First-principles data

DFT-r2SCAN gives Y2VRu5Si2 (yttrium vanadium ruthenium silicide) (P4/mbm, #127) a resistivity times mean free path along worst axis of 44.7 ×10⁻¹⁶ Ω m².
DFT-r2SCAN gives SrPd4CuIn2 (R-3m) a resistivity times mean free path along worst axis of 23.7 ×10⁻¹⁶ Ω m².
DFT-r2SCAN gives intermetallic MnNi4Ga3 (R-3m, #166) a resistivity times mean free path along worst axis of 15.9 ×10⁻¹⁶ Ω m² and a spin polarisation of current of 35 %.
DFT-r2SCAN predicts that intermetallic La5Ga5Al2 (C2/m, #12) has a resistivity times mean free path along worst axis of 38.1 ×10⁻¹⁶ Ω m².
r²SCAN+rVV10 gives IrBrCl3 (Cc, #9) a resistivity times mean free path along worst axis of 411 ×10⁻¹⁶ Ω m².
DFT-r2SCAN predicts that Ti7NiC5 (titanium nickel carbide) (Cmcm, #63) has a resistivity times mean free path along worst axis of 87.8 ×10⁻¹⁶ Ω m².
r²SCAN+U gives NaCuCo2F8 (sodium copper cobalt fluoride) (Cmmm, #65) a resistivity times mean free path along worst axis of 156 ×10⁻¹⁶ Ω m² and a spin polarisation of current of 73 %.
DFT-r2SCAN gives Ba6Rh2Te (barium rhodium telluride) (P-31m, #162) a resistivity times mean free path along worst axis of 63.0 ×10⁻¹⁶ Ω m² and a spin polarisation of current of -2 %.
DFT-r2SCAN predicts that Sr3CuSn3 (C2/m) has a resistivity times mean free path along worst axis of 73.5 ×10⁻¹⁶ Ω m².
DFT-r2SCAN gives Zr3Fe3GaGe2 (P-62m) a resistivity times mean free path along worst axis of 29.5 ×10⁻¹⁶ Ω m².
DFT-r2SCAN gives MgHf4Zr5 (P4/mmm) a resistivity times mean free path along worst axis of 28.2 ×10⁻¹⁶ Ω m².
r²SCAN+rVV10 gives Ba5Au2O2 (barium gold oxide) (C2/m, #12) a resistivity times mean free path along worst axis of 45.6 ×10⁻¹⁶ Ω m².
DFT-r2SCAN gives intermetallic La5Mg4Zn (P4/mmm, #123) a resistivity times mean free path along worst axis of 24.9 ×10⁻¹⁶ Ω m² and a spin polarisation of current of 4 %.
DFT-r2SCAN gives intermetallic HfMnNi6 (P63/mmc, #194) a resistivity times mean free path along worst axis of 14.6 ×10⁻¹⁶ Ω m² and a spin polarisation of current of 40 %.
DFT-r2SCAN predicts that intermetallic Hf2RhAl3 (R-3m, #166) has a resistivity times mean free path along worst axis of 15.6 ×10⁻¹⁶ Ω m².
DFT-r2SCAN predicts that Zr2VAgN (zirconium vanadium silver nitride) (P4/mmm, #123) has a resistivity times mean free path along worst axis of 23.1 ×10⁻¹⁶ Ω m².
DFT-r2SCAN gives La2Pd3P (lanthanum palladium phosphide) (Fmmm, #69) a resistivity times mean free path along worst axis of 81.5 ×10⁻¹⁶ Ω m².
DFT-r2SCAN predicts that ZrNbPd (P4/nmm) has a resistivity times mean free path along worst axis of 14.9 ×10⁻¹⁶ Ω m².
DFT-r2SCAN gives Ca4Sn5Ge2 (calcium tin germanide) (P2/m, #10) a resistivity times mean free path along worst axis of 26.9 ×10⁻¹⁶ Ω m².
DFT-r2SCAN gives intermetallic Sc2VAl3 (R-3m, #166) a resistivity times mean free path along worst axis of 94.4 ×10⁻¹⁶ Ω m².
DFT-r2SCAN predicts that intermetallic Mn4Zn5Ga2 (P2/m, #10) has a resistivity times mean free path along worst axis of 28.0 ×10⁻¹⁶ Ω m².
DFT-r2SCAN predicts that intermetallic Sc2CoNi (P4/mmm, #123) has a resistivity times mean free path along worst axis of 13.1 ×10⁻¹⁶ Ω m² and a spin polarisation of current of 60 %.
DFT-r2SCAN predicts that Sc5Si2Te (I4/mcm, #140) has a resistivity times mean free path along worst axis of 28.1 ×10⁻¹⁶ Ω m² and a spin polarisation of current of 6 %.
DFT-r2SCAN gives Sr2CaPt4Sb3 (strontium calcium platinum antimonide) (P-4m2, #115) a resistivity times mean free path along worst axis of 27.7 ×10⁻¹⁶ Ω m².